{"compound": "Σ5 (210)[001] symmetric tilt grain boundary in fcc Ir", "system": "pulled along its normal at 0 K with the lateral lattice held, 30-site bicrystal 3.9 Å across at its narrowest with boundaries 13 Å apart, 450 eV cutoff, strain counted from the clean bicrystal's length", "method": "DFT-r2SCAN", "distance between the Ir-Ir neighbours that the load stretches most (at 0% strain) [Å]": 2.80, "largest interstitial hole radius at 0% strain, measured to the nearest atom centre [Å]": 2.2}